| Crystal | Symmetry | System | Method | Remark | Result |
|---|---|---|---|---|---|
| trigonal CMo2 | P-3m1 | - | r2SCAN+SOC | - | density of states within about 0.2 eV of the Fermi level 0.472 states/eV per atom |
| Cd2MnS3 | P63mc | - | PET-OMat-S (machine-learned potential) | not the ground state | bulk modulus 55 GPa |
| monoclinic Ba2CN2BrI | Cm | pressurized to 6 GPa | DFT-LDA | doubtful: the result may owe much to the strain of another method's geometry | theoretical band gap 3.67 eV |
| BiRhCl6 | C2 | - | r2SCAN+D3(BJ) | - | lowest optical phonon at the zone centre (negative if imaginary) -42.38 cm⁻¹ |
| tetragonal Zn2La2PSbO2 | P4mm | under uniaxial strain of +1.5% in the [100] direction | r2SCAN+SOC | - | volume 19.9 Å³ per atom |
| WIr2Cu | I4/mmm | - | r2SCAN+SOC | - | volume 14.0 Å³ per atom |
| tetragonal PTO | - | +3% shear, axes [110] and [001] | r2SCAN meta-GGA | - | theoretical smallest direct gap 3.162 eV |
| BaMg6Al2 | P4/mmm | - | GGA-PBEsol | - | formation energy -0.07 eV per atom |